Relaxed structures from a DFT study of one He atom in amorphous Sc2O3

They can include metastable forms, forms that only their symmetry keeps from distorting, and reference structures, such as a clean host or a free molecule. Many lattices were held, and may come from another functional. Learned potentials proposed many of the starting structures, and made any amorphous part.

A cell of the film with one added He (1 He, 63 O and 42 Sc atoms), relaxed in r2SCAN+rVV10:
106
Lattice="10.6758 -0.2415 -0.0293 -0.237 10.7032 0.0977 -0.0267 0.1003 10.9111" pbc="T T T"
Sc 3.261 2.143 0.113
Sc 8.2 1.52 0.2
Sc 6.21 3.984 0.258
O 9.49 10.419 0.402
Sc 5.558 10.09 0.471
Sc 8.904 5.407 0.576
O 2.523 3.85 0.836
O 1.45 1.101 0.898
O 2.086 6.844 0.88
Sc 6.142 7.115 0.912
O 8.05 3.574 1.112
Sc 3.516 5.551 1.319
O 9.704 7.134 1.412
O 6.512 0.956 1.539
O -0.065 4.829 1.457
O 7.262 8.795 1.468
Sc 2.646 10.332 1.511
He 0.82 8.715 1.939
O 3.701 1.626 2.087
O 5.369 3.891 2.15
O 7.422 5.97 2.099
O 4.332 9.418 2.143
O 8.981 1.265 2.191
Sc 0.049 0.46 2.346
Sc 9.537 3.138 2.455
Sc 0.851 6.524 2.454
O 4.868 6.633 2.463
Sc 2.366 3.071 2.782
O 2.265 5.125 2.927
Sc 8.564 7.536 3.023
Sc 7.45 10.43 2.99
Sc 5.407 2.017 3.058
O 0.549 2.421 3.278
O 9.209 9.469 3.266
O 1.592 10.432 3.251
Sc 6.074 5.316 3.558
Sc 4.27 8.164 3.701
O 2.253 7.444 3.903
O 10.165 6.74 4.032
O 6.894 1.048 4.228
O 9.05 3.635 4.301
O 3.406 3.524 4.447
O 6.385 9.044 4.363
O 4.389 1.125 4.837
Sc 2.818 5.446 4.844
O 7.607 6.357 4.762
Sc 2.565 -0.013 4.937
O 6.095 3.699 4.968
O 4.804 6.32 5.147
Sc 0.212 2.928 5.277
O 0.767 4.915 5.314
Sc 9.324 5.336 5.393
Sc 0.86 7.724 5.441
O 3.821 9.255 5.443
Sc 7.763 2.39 5.532
O 9.476 1.376 5.7
Sc 5.525 10.529 5.656
O 1.542 1.517 5.848
Sc 4.384 2.808 6.029
Sc 7.378 8.139 5.951
O 0.899 9.572 5.957
O 2.318 6.703 6.47
Sc 6.352 5.17 6.617
O 8.662 9.437 6.635
Sc 10.531 -0.046 6.706
O 8.222 4.06 6.826
O 10.303 6.432 6.905
Sc 3.96 7.758 6.881
O 6.686 1.15 6.963
O 2.929 4.038 7.119
O 5.929 8.959 7.223
Sc 1.155 5.263 7.413
O 7.496 6.684 7.402
O 0.255 3.416 7.482
O 5.447 3.702 7.612
O 3.912 1.327 7.744
Sc 2.016 2.245 7.709
O 4.969 6.296 7.94
Sc 7.609 10.41 8.198
O 1.299 0.365 8.324
O 9.411 0.9 8.445
Sc 9.132 3.132 8.548
O 2.996 8.478 8.47
Sc 9.182 6.749 8.58
Sc 5.754 1.94 8.75
Sc 4.016 4.788 8.843
Sc 6.281 7.587 8.91
Sc 2.864 10.331 9.053
O 8.021 8.688 9.188
O 2.031 5.562 9.288
O 9.796 4.963 9.49
O 1.819 2.639 9.64
O 7.347 2.982 9.642
O 10.433 7.729 9.745
O 6.864 0.429 9.788
Sc 0.344 1.021 10.04
Sc 1.721 7.71 9.969
O 4.716 3.182 10.06
O 7.522 6.472 10.322
O 5.33 8.439 10.423
O 4.14 0.458 10.539
O 9.993 2.512 10.465
Sc 0.815 4.247 10.542
O 1.869 9.584 10.687
O 4.946 5.673 10.759
Sc 8.972 8.665 10.951

A cell of the film with one added He (1 He, 63 O and 42 Sc atoms), relaxed in r2SCAN+rVV10:
106
Lattice="10.6758 -0.2415 -0.0293 -0.237 10.7032 0.0977 -0.0267 0.1003 10.9111" pbc="T T T"
Sc 9.009 8.547 0.104
Sc 8.223 1.5 0.233
Sc 3.279 2.121 0.182
Sc 6.252 3.974 0.301
O 9.494 10.408 0.444
Sc 5.545 10.086 0.524
Sc 8.972 5.455 0.637
O 1.459 1.101 0.949
O 2.553 3.86 0.871
O 2.175 6.984 0.99
Sc 6.173 7.108 0.969
O 8.107 3.609 1.127
Sc 3.532 5.575 1.363
O -0.016 4.857 1.491
O 9.778 7.203 1.541
O 7.276 8.798 1.518
Sc 2.587 10.247 1.496
O 6.503 0.962 1.577
O 8.977 1.275 2.226
O 3.674 1.612 2.166
O 5.421 3.88 2.2
O 7.476 5.989 2.153
O 4.315 9.413 2.179
Sc 0.035 0.436 2.365
Sc 9.562 3.146 2.479
Sc 0.891 6.598 2.525
O 4.901 6.627 2.523
Sc 2.374 3.1 2.82
O 2.287 5.152 2.964
Sc 7.437 10.444 3.041
Sc 5.399 2.012 3.097
Sc 8.594 7.561 3.108
O 1.527 10.256 3.21
O 0.569 2.408 3.308
O 9.18 9.501 3.354
Sc 6.114 5.314 3.602
Sc 4.302 8.179 3.752
O 2.278 7.439 3.983
O 10.191 6.755 4.116
O 6.886 1.056 4.277
O 9.067 3.656 4.325
O 6.342 9.049 4.408
O 3.424 3.543 4.486
O 7.626 6.371 4.812
O 4.38 1.127 4.878
Sc 2.84 5.462 4.894
O 6.106 3.712 5.024
Sc 2.309 10.679 4.99
O 4.832 6.325 5.221
Sc 0.237 2.944 5.302
O 0.79 4.924 5.367
Sc 9.34 5.343 5.448
Sc 0.882 7.726 5.503
O 3.801 9.266 5.496
Sc 7.769 2.409 5.564
O 9.489 1.411 5.729
Sc 5.511 10.545 5.714
O 1.57 1.524 5.846
O 0.886 9.601 5.932
Sc 7.352 8.146 5.993
Sc 4.39 2.813 6.069
O 2.334 6.7 6.537
O 8.601 9.497 6.61
Sc 10.516 -0.022 6.701
Sc 6.346 5.179 6.665
O 8.236 4.064 6.869
Sc 3.965 7.765 6.947
O 6.7 1.163 7.004
O 10.318 6.426 6.98
O 2.946 4.044 7.174
O 5.914 8.959 7.289
O 7.497 6.686 7.447
O 0.278 3.404 7.516
Sc 1.172 5.257 7.471
Sc 2.028 2.242 7.734
O 5.453 3.708 7.667
O 3.93 1.318 7.785
O 4.973 6.302 8.013
He -0.122 9.035 8.06
Sc 7.613 10.4 8.239
O 1.306 0.389 8.31
O 9.424 0.872 8.474
O 2.969 8.471 8.536
Sc 9.148 3.091 8.577
Sc 9.163 6.658 8.652
Sc 5.774 1.941 8.784
Sc 4.032 4.776 8.91
Sc 6.302 7.59 8.961
Sc 2.846 10.339 9.06
O 8.086 8.674 9.211
O 2.035 5.561 9.37
O 9.793 4.881 9.52
O 1.854 2.609 9.682
O 7.369 2.958 9.682
O 6.855 0.412 9.83
O 10.394 7.497 9.951
Sc 0.388 0.973 10.08
O 4.742 3.155 10.123
Sc 1.704 7.692 10.052
O 7.552 6.474 10.377
O 10.019 2.464 10.505
O 5.356 8.428 10.478
O 4.092 0.398 10.597
Sc 0.82 4.202 10.579
O 1.705 9.637 10.651
O 4.974 5.66 10.816

A cell of the film with one added He (1 He, 63 O and 42 Sc atoms), relaxed in r2SCAN+rVV10:
106
Lattice="10.9711 0.2395 -0.0408 0.2362 10.6933 0.0107 -0.0471 0.0091 10.8059" pbc="T T T"
O 4.031 6.996 0.275
Sc 2.298 2.592 0.453
O 7.064 4.135 0.46
O 7.436 7.448 0.47
O 3.782 4.293 0.59
Sc 0.329 5.499 0.717
Sc 5.535 8.162 0.935
Sc 8.332 2.468 0.969
Sc 0.594 10.666 1.021
O 4.006 1.727 1.233
Sc 8.23 5.654 1.201
O 6.655 1.409 1.305
Sc 9.129 8.59 1.385
Sc 5.373 3.196 1.546
O 1.054 3.844 1.461
O 2.276 9.416 1.454
O 1.696 6.763 1.565
O 5.169 9.999 1.732
O 9.745 1.332 1.828
O 9.918 6.72 1.884
Sc 3.672 5.927 2.047
O 9.281 4.042 2.142
O 1.486 1.3 2.16
O 10.714 9.499 2.35
Sc 3.137 0.095 2.488
O 7.875 9.407 2.672
Sc 10.91 2.882 2.784
O 5.219 7.266 2.759
Sc 6.133 0.428 3.119
O 4.686 4.435 3.082
Sc 1.434 8.184 3.072
O 7.712 6.175 3.165
O 6.288 2.609 3.514
Sc 9.634 10.825 3.636
Sc 9.644 5.681 3.785
O 2.817 6.622 3.837
Sc 7.009 7.999 3.843
O 4.221 0.929 4.023
O 2.873 9.387 4.034
Sc 6.486 4.836 4.142
O 0.232 6.988 4.331
O 10.27 1.833 4.442
He 1.927 2.319 4.426
O 0.209 4.187 4.351
O 7.604 0.457 4.583
Sc 4.245 7.816 4.598
Sc 4.342 2.881 4.696
O 5.718 9.306 4.688
O 8.344 4.205 4.848
Sc 1.619 5.484 4.981
O 10.539 9.998 5.213
Sc 7.48 2.34 5.358
O 5.958 6.392 5.412
O 8.193 8.281 5.45
O 3.239 4.411 5.598
Sc 3.594 10.521 5.749
O 5.832 3.655 5.785
Sc 10.212 8.141 5.76
Sc 9.984 3.916 6.101
O 9.645 6.09 6.079
Sc 10.867 0.953 6.258
Sc 6.935 9.935 6.329
O 3.515 1.911 6.375
O 3.504 8.248 6.398
O 6.59 1.288 6.84
O 8.979 2.26 6.782
Sc 7.737 6.692 6.801
O 1.942 10.649 6.885
O 0.633 2.574 6.977
Sc 5.112 5.112 7.032
O 1.369 5.531 7.018
Sc 2.409 3.468 7.238
O 5.007 10.307 7.199
O 0.279 7.984 7.547
Sc 2.223 7.369 7.641
O 6.543 8.113 7.603
O 6.931 5.189 7.938
O 8.329 10 7.943
Sc 4.86 1.646 7.95
O 9.845 4.397 8.11
O 3.999 6.429 8.237
Sc 4.725 8.589 8.208
O 10.454 0.676 8.278
Sc 8.025 1.254 8.327
O 4.195 3.764 8.296
Sc 10.645 6.218 8.302
O 8.97 7.369 8.425
Sc 10.198 9.469 8.799
Sc 10.861 2.714 8.914
Sc 2.03 10.659 8.914
O 2.864 8.792 9.012
O 1.717 3.653 9.349
Sc 8.164 4.42 9.303
O 3.557 0.897 9.416
O 6.294 1.512 9.409
Sc 7.566 8.522 9.385
Sc 3.252 5.115 9.652
O 1.301 6.371 9.719
O 8.919 2.558 9.813
O 5.711 9.253 9.967
O 0.703 9.388 10.182
O 0.919 1.331 10.331
O 9.504 5.49 10.379
O 8.999 9.526 10.459
Sc 5.162 0.518 10.749
Sc 2.152 8.022 10.786

A cell of the film with one added He (1 He, 63 O and 42 Sc atoms), relaxed in r2SCAN+rVV10:
106
Lattice="10.9711 0.2395 -0.0408 0.2362 10.6933 0.0107 -0.0471 0.0091 10.8059" pbc="T T T"
O 4.014 7.043 0.306
Sc 2.307 2.604 0.458
O 7.086 4.127 0.48
O 7.439 7.453 0.479
O 3.792 4.309 0.568
Sc 0.328 5.5 0.726
Sc 5.537 8.181 0.949
Sc 8.349 2.473 0.983
Sc 0.603 10.673 1.037
O 4.014 1.737 1.23
Sc 8.239 5.66 1.203
O 6.67 1.407 1.293
Sc 9.131 8.597 1.385
Sc 5.385 3.203 1.534
O 1.075 3.854 1.47
O 2.275 9.429 1.461
O 1.686 6.77 1.571
O 5.172 10.013 1.733
O 9.761 1.341 1.844
O 9.918 6.729 1.884
Sc 3.667 5.938 2.042
O 1.503 1.317 2.196
O 9.311 4.059 2.152
O 10.715 9.505 2.356
Sc 3.143 0.102 2.497
O 7.875 9.412 2.673
Sc 10.94 2.884 2.807
O 5.228 7.269 2.765
Sc 6.144 0.435 3.11
O 4.689 4.439 3.067
Sc 1.433 8.188 3.08
O 7.718 6.174 3.17
O 6.295 2.613 3.496
Sc 9.642 10.829 3.645
Sc 9.645 5.665 3.779
O 2.82 6.628 3.836
Sc 7.015 7.999 3.844
O 4.233 0.926 4.022
O 2.876 9.39 4.036
Sc 6.484 4.834 4.133
O 0.231 6.986 4.33
O 0.223 4.174 4.364
O 10.291 1.83 4.456
O 7.607 0.463 4.583
Sc 4.251 7.815 4.601
Sc 4.325 2.881 4.669
O 5.722 9.302 4.691
O 8.344 4.196 4.843
Sc 1.618 5.486 4.979
O 10.54 9.992 5.22
Sc 7.469 2.342 5.359
O 5.952 6.386 5.41
O 8.191 8.28 5.457
O 3.225 4.401 5.573
Sc 3.584 10.521 5.745
O 5.813 3.645 5.766
Sc 10.208 8.134 5.761
Sc 9.98 3.908 6.104
O 9.643 6.083 6.078
Sc 10.874 0.948 6.263
O 3.491 1.907 6.349
Sc 6.932 9.933 6.327
O 3.501 8.254 6.397
O 6.583 1.284 6.838
O 8.968 2.258 6.783
Sc 7.737 6.684 6.8
O 1.94 10.636 6.899
O 0.625 2.566 6.987
Sc 5.114 5.105 7.018
O 1.372 5.532 7.018
Sc 2.4 3.46 7.212
O 5.002 10.309 7.195
Sc 2.219 7.375 7.636
O 0.267 7.979 7.555
O 6.534 8.099 7.611
Sc 4.85 1.649 7.937
O 6.953 5.141 7.89
O 8.324 9.998 7.946
O 9.855 4.391 8.114
O 3.987 6.425 8.224
Sc 4.719 8.595 8.208
O 10.455 0.679 8.287
Sc 8.016 1.256 8.327
O 4.182 3.759 8.273
Sc 10.645 6.217 8.308
O 8.956 7.349 8.431
Sc 10.197 9.477 8.805
Sc 10.866 2.709 8.923
Sc 2.03 10.66 8.925
O 2.857 8.791 9.015
O 1.713 3.645 9.346
Sc 8.179 4.411 9.294
O 3.557 0.898 9.41
O 6.281 1.529 9.399
Sc 7.564 8.522 9.386
Sc 3.223 5.105 9.628
O 1.298 6.367 9.725
O 8.92 2.554 9.819
He 5.745 5.8 9.968
O 5.711 9.257 9.966
O 0.697 9.397 10.194
O 0.926 1.335 10.35
O 9.51 5.486 10.379
O 8.995 9.529 10.458
Sc 5.163 0.526 10.742
Sc 2.145 8.028 10.795

A cell of the film with one added He (1 He, 63 O and 42 Sc atoms), relaxed in r2SCAN+rVV10:
106
Lattice="10.9711 0.2395 -0.0408 0.2362 10.6933 0.0107 -0.0471 0.0091 10.8059" pbc="T T T"
O 4.045 6.991 0.281
Sc 2.318 2.583 0.46
O 7.083 4.124 0.463
O 7.449 7.436 0.477
O 3.801 4.281 0.585
Sc 0.344 5.477 0.715
Sc 5.55 8.152 0.939
Sc 8.357 2.459 0.982
Sc 0.613 10.653 1.035
O 4.026 1.715 1.232
Sc 8.245 5.645 1.197
O 6.678 1.395 1.297
Sc 9.149 8.576 1.392
Sc 5.393 3.187 1.539
O 1.08 3.833 1.472
O 2.29 9.4 1.458
O 1.712 6.745 1.56
O 5.186 9.988 1.732
O 9.768 1.321 1.835
O 9.933 6.706 1.868
Sc 3.686 5.916 2.047
O 9.309 4.036 2.15
O 1.514 1.293 2.191
O 10.734 9.487 2.374
Sc 3.158 0.079 2.494
O 7.895 9.396 2.68
Sc 10.946 2.859 2.801
O 5.236 7.248 2.762
Sc 6.151 0.421 3.109
O 4.695 4.425 3.075
Sc 1.454 8.153 3.055
O 7.728 6.158 3.164
O 6.303 2.608 3.498
Sc 9.638 10.809 3.651
Sc 9.655 5.645 3.769
O 2.821 6.618 3.844
Sc 7.027 7.984 3.844
O 4.244 0.918 4.02
O 2.914 9.372 4.024
Sc 6.494 4.821 4.137
O 0.206 6.949 4.304
O 10.318 1.8 4.445
O 0.224 4.148 4.363
O 7.602 0.457 4.577
Sc 4.271 7.801 4.604
Sc 4.336 2.872 4.676
O 5.738 9.291 4.692
O 8.351 4.182 4.848
Sc 1.618 5.461 4.97
O 10.438 9.996 5.281
Sc 7.472 2.33 5.361
O 5.966 6.368 5.414
O 8.195 8.25 5.461
O 3.226 4.383 5.572
He 1.451 8.567 5.613
Sc 3.62 10.52 5.743
O 5.822 3.635 5.776
Sc 10.208 8.101 5.764
Sc 9.987 3.896 6.109
O 9.649 6.064 6.092
Sc 10.873 0.941 6.265
Sc 6.949 9.918 6.331
O 3.504 1.894 6.354
O 3.565 8.213 6.418
O 6.596 1.274 6.843
O 8.983 2.236 6.774
Sc 7.739 6.668 6.809
O 1.951 10.613 6.879
O 0.634 2.557 6.996
Sc 5.118 5.098 7.031
O 1.379 5.521 7.009
Sc 2.407 3.452 7.22
O 5.019 10.302 7.2
Sc 2.237 7.349 7.648
O 0.264 7.941 7.582
O 6.551 8.098 7.607
Sc 4.863 1.64 7.944
O 6.928 5.155 7.937
O 8.332 9.986 7.96
O 9.848 4.372 8.113
O 4.003 6.407 8.247
Sc 4.737 8.581 8.21
O 10.473 0.666 8.293
Sc 8.028 1.243 8.329
O 4.189 3.744 8.28
Sc 10.647 6.199 8.313
O 8.953 7.322 8.439
Sc 10.21 9.462 8.805
Sc 10.874 2.7 8.93
Sc 2.037 10.648 8.914
O 2.871 8.779 9.009
Sc 8.171 4.4 9.305
O 3.565 0.883 9.411
O 6.293 1.515 9.404
O 1.72 3.638 9.356
Sc 7.577 8.507 9.39
Sc 3.253 5.093 9.647
O 1.321 6.352 9.718
O 8.925 2.54 9.82
O 5.725 9.244 9.971
O 0.716 9.378 10.193
O 0.937 1.317 10.35
O 9.525 5.462 10.378
O 9.017 9.504 10.466
Sc 5.175 0.508 10.745
Sc 2.167 8.009 10.783

A cell of the film with one added He (1 He, 63 O and 42 Sc atoms), relaxed in r2SCAN+rVV10:
106
Lattice="10.9711 0.2395 -0.0408 0.2362 10.6933 0.0107 -0.0471 0.0091 10.8059" pbc="T T T"
O 4.031 7.065 0.333
O 7.057 4.129 0.434
Sc 2.274 2.609 0.466
O 3.748 4.319 0.546
O 7.424 7.464 0.467
Sc 0.303 5.518 0.705
Sc 8.321 2.471 0.991
Sc 5.541 8.2 0.975
Sc 0.562 10.671 1.022
Sc 8.187 5.663 1.189
O 6.639 1.423 1.327
O 3.985 1.763 1.259
Sc 9.092 8.6 1.403
Sc 5.363 3.23 1.526
O 1.009 3.859 1.451
O 2.239 9.433 1.463
O 1.666 6.778 1.556
O 5.133 10.03 1.742
O 9.728 1.342 1.855
O 9.878 6.724 1.864
Sc 3.645 5.949 2.039
O 1.459 1.321 2.188
O 9.226 4.048 2.156
O 10.677 9.513 2.351
Sc 3.101 0.119 2.491
O 7.819 9.407 2.689
Sc 10.896 2.9 2.809
O 5.196 7.303 2.804
O 4.712 4.483 3.032
Sc 6.12 0.427 3.131
O 7.656 6.192 3.139
Sc 1.387 8.199 3.055
O 6.25 2.605 3.545
Sc 9.57 5.69 3.75
Sc 9.616 10.853 3.651
O 2.776 6.633 3.847
Sc 6.982 7.992 3.903
O 4.205 0.887 4.023
O 2.837 9.399 4.04
Sc 6.431 4.877 4.172
O 11.022 4.432 4.288
O 0.15 6.995 4.261
O 10.241 1.851 4.468
O 7.592 0.482 4.615
Sc 4.276 2.824 4.62
Sc 4.176 7.903 4.555
O 5.709 9.329 4.724
O 8.271 4.258 4.909
Sc 1.504 5.461 4.905
O 2.703 3.927 5.111
O 10.584 10.009 5.181
Sc 7.407 2.375 5.377
O 6.086 6.434 5.467
O 8.23 8.311 5.467
Sc 10.244 8.167 5.736
O 5.671 3.75 5.783
He 3.813 5.832 5.83
Sc 3.612 10.524 5.78
Sc 9.939 3.9 6.098
O 9.723 6.111 6.154
Sc 10.881 0.95 6.259
O 3.559 1.87 6.376
O 3.545 8.295 6.411
Sc 6.936 9.969 6.35
O 8.931 2.281 6.799
Sc 7.81 6.742 6.807
O 6.562 1.331 6.86
O 1.955 10.659 6.903
O 0.603 2.564 6.962
O 1.531 5.529 6.962
Sc 2.386 3.414 7.07
Sc 5.289 5.174 7.196
O 5.033 10.321 7.24
O 0.336 7.996 7.509
Sc 2.27 7.395 7.628
O 6.568 8.102 7.647
Sc 4.846 1.667 7.974
O 7.06 5.209 7.982
O 8.318 10.028 7.956
O 9.898 4.394 8.127
O 4.155 3.801 8.2
Sc 10.679 6.231 8.239
Sc 4.752 8.61 8.249
O 10.466 0.667 8.268
Sc 8.017 1.273 8.349
O 4.055 6.461 8.284
O 9.052 7.446 8.448
Sc 10.2 9.45 8.795
Sc 10.89 2.705 8.912
Sc 2.027 10.66 8.931
O 2.88 8.806 9.024
O 1.703 3.615 9.329
Sc 8.235 4.38 9.338
O 3.556 0.912 9.439
O 6.289 1.562 9.434
Sc 7.578 8.537 9.414
Sc 3.176 5.075 9.583
O 1.311 6.366 9.692
O 8.957 2.529 9.844
O 5.732 9.288 9.996
O 0.699 9.385 10.178
O 0.921 1.319 10.35
O 9.487 5.497 10.389
O 9.008 9.549 10.478
Sc 5.153 0.544 10.768
Sc 2.153 8.031 10.787

A cell of the film with one added He (1 He, 63 O and 42 Sc atoms), relaxed in r2SCAN+rVV10:
106
Lattice="11.0257 -0.1217 -0.1892 -0.119 10.6188 0.1694 -0.1896 0.1707 10.7749" pbc="T T T"
O 9.725 8.742 0.002
O 5.393 1.623 0.067
Sc 10.131 2.628 0.055
O 4.474 5.333 0.272
Sc 3.375 0.857 0.365
Sc 2.767 6.594 0.547
O 7.411 6.655 0.584
O 1.449 8.183 0.75
Sc 8.924 -0.082 0.852
O 9.458 4.363 0.918
Sc 5.536 8.964 0.942
O 6.621 3.953 1.007
O 0.047 0.198 1.424
O 8.343 1.78 1.386
O 4.266 7.544 1.467
O 0.595 3.059 1.645
O 10.409 6.729 1.733
Sc 6.248 1.675 1.884
Sc 5.681 6.025 1.886
Sc 2.712 3.395 1.998
O 2.591 1.162 2.167
O 2.133 5.393 2.177
Sc 0.246 8.781 2.192
O 5.425 10.422 2.347
Sc 8.213 3.712 2.381
Sc 8.432 7.248 2.365
Sc 0.064 4.936 2.531
O 9.11 9.195 2.528
O 6.509 7.95 2.595
O 4.608 2.702 2.716
Sc 0.623 1.42 3.013
O 7.386 5.393 3.349
O 9.817 3.785 3.616
O 4.613 5.439 3.57
O 7.201 2.511 3.779
O 1.352 8.216 3.767
O 1.931 3.006 3.941
Sc 2.601 6.378 3.903
O 9.899 0.93 3.969
Sc 5.581 9.088 4.003
Sc 3.447 1.432 4.085
Sc 5.655 3.769 4.156
O 9.151 7.367 4.235
O 0.754 5.598 4.46
Sc 8.998 9.727 4.455
O 1.712 0.404 4.611
O 3.967 7.847 4.56
Sc 9.091 2.502 4.988
O 7.079 10.084 5.029
O 4.338 10.43 4.982
Sc 0.026 7.373 5.223
Sc 8.1 6.078 5.293
O 4.802 2.369 5.37
Sc 2.574 9.234 5.353
Sc 4.948 6.317 5.549
O 6.622 7.425 5.617
O 10.548 9.252 5.636
Sc 1.214 3.922 5.7
O 3.11 5.124 5.841
Sc 6.165 0.884 5.851
O 5.946 4.601 6.074
O 10.717 2.447 6.217
O 1.732 7.599 6.28
O 8.664 4.439 6.389
Sc 1.058 0.839 6.529
O 7.88 1.873 6.7
O 9.825 6.763 6.656
O 2.316 2.517 6.78
Sc 4.044 3.47 6.949
O 4.53 7.121 7.301
Sc 6.212 8.542 7.339
O 2.298 10.059 7.254
Sc 2.483 6.328 7.504
Sc 10.032 8.697 7.466
Sc 7.083 3.69 7.588
O 0.884 5.015 7.567
O 5.627 10.418 7.605
O 10.632 0.147 7.749
Sc 9.927 5.149 7.843
Sc 9.623 1.863 7.992
O 8.108 8.81 7.955
O 5.482 2.543 8.28
He 3.53 1.209 8.398
O 3.537 4.661 8.575
O 8.62 3.661 9.003
O 6.258 5.001 9.053
O 0.39 8.598 9.092
Sc 2.435 9.325 9.094
Sc 4.817 6.467 9.226
Sc 5.794 0.561 9.286
O 0.022 2.996 9.319
O 9.107 6.441 9.344
O 2.931 7.346 9.342
O 5.924 8.078 9.313
Sc 1.658 4.046 9.386
O 1.828 0.347 9.9
O 9.374 1.03 9.887
Sc 7.85 8.225 9.863
Sc 4.902 3.707 10.17
Sc -0.158 10.44 10.154
O 4.148 10.089 10.263
Sc 7.805 5.114 10.369
O 0.946 5.645 10.362
Sc 10.749 7.13 10.405
O 6.96 10.061 10.727
O 2.9 3.064 10.765

A cell of the film with one added He (1 He, 63 O and 42 Sc atoms), relaxed in r2SCAN+rVV10:
106
Lattice="11.0257 -0.1217 -0.1892 -0.119 10.6188 0.1694 -0.1896 0.1707 10.7749" pbc="T T T"
O 3.078 2.903 -0.007
O 9.732 8.742 -0.001
O 5.392 1.622 0.071
Sc 10.136 2.623 0.064
Sc 3.371 0.874 0.346
O 4.469 5.333 0.279
Sc 2.767 6.596 0.536
O 7.411 6.648 0.578
O 1.451 8.195 0.745
O 9.454 4.352 0.921
O 6.616 3.952 1.021
Sc 5.533 8.98 0.958
Sc 8.812 10.532 1.02
O 0.058 0.192 1.429
O 8.343 1.776 1.38
O 4.266 7.549 1.457
O 0.591 3.056 1.663
O 10.41 6.723 1.722
Sc 6.25 1.668 1.885
Sc 5.679 6.026 1.88
Sc 2.705 3.399 2.003
O 2.586 1.157 2.158
O 2.12 5.395 2.169
Sc 0.243 8.773 2.192
Sc 8.207 3.707 2.386
Sc 8.432 7.241 2.358
O 5.425 10.424 2.364
Sc 0.053 4.937 2.535
O 9.113 9.186 2.528
O 6.512 7.955 2.577
O 4.606 2.698 2.706
Sc 0.625 1.415 3.03
O 7.379 5.394 3.345
O 9.808 3.791 3.622
O 4.603 5.435 3.56
O 7.192 2.511 3.785
O 1.341 8.214 3.774
Sc 2.591 6.378 3.892
O 9.893 0.936 3.957
O 1.951 2.998 3.961
Sc 5.6 9.056 4.027
Sc 3.466 1.406 4.052
Sc 5.64 3.764 4.154
O 9.15 7.338 4.228
O 0.754 5.594 4.463
Sc 8.999 9.737 4.451
O 1.724 0.422 4.643
O 3.947 7.843 4.554
Sc 9.091 2.508 4.996
O 7.087 10.099 5.031
O 4.351 10.418 4.983
Sc 0.017 7.366 5.234
Sc 8.078 6.072 5.278
O 4.777 2.371 5.369
Sc 2.57 9.236 5.358
Sc 4.931 6.315 5.536
O 6.584 7.468 5.533
O 10.533 9.237 5.627
Sc 1.222 3.933 5.705
Sc 6.147 0.879 5.847
O 3.103 5.13 5.841
O 5.955 4.613 6.071
O 10.724 2.446 6.214
O 1.718 7.621 6.303
O 8.658 4.423 6.378
Sc 1.114 0.873 6.587
O 7.871 1.865 6.711
O 9.815 6.757 6.664
O 2.3 2.554 6.903
Sc 4.043 3.462 6.972
O 4.548 7.113 7.297
Sc 6.219 8.544 7.324
O 2.358 10.084 7.259
Sc 2.484 6.34 7.511
Sc 10.04 8.701 7.463
Sc 7.078 3.661 7.584
O 0.883 5.03 7.553
He 7.399 6.4 7.577
O 5.629 10.405 7.601
O 10.652 0.151 7.75
Sc 9.931 5.131 7.841
Sc 9.623 1.854 7.994
O 8.118 8.823 7.954
O 5.434 2.502 8.27
O 3.54 4.681 8.578
O 8.597 3.649 8.995
O 6.235 4.954 9.079
O 0.404 8.606 9.088
Sc 2.464 9.345 9.085
Sc 4.82 6.462 9.228
Sc 5.785 0.563 9.275
O -0.006 3.032 9.307
O 2.95 7.361 9.34
O 5.939 8.067 9.294
Sc 1.665 4.032 9.352
O 9.114 6.425 9.355
O 1.841 0.394 9.844
O 9.396 1.024 9.892
Sc 7.853 8.232 9.866
Sc 4.89 3.708 10.189
O 4.145 10.105 10.249
Sc -0.136 10.432 10.159
O 0.963 5.65 10.332
Sc 7.799 5.101 10.374
Sc 10.757 7.127 10.392
O 6.961 10.058 10.73
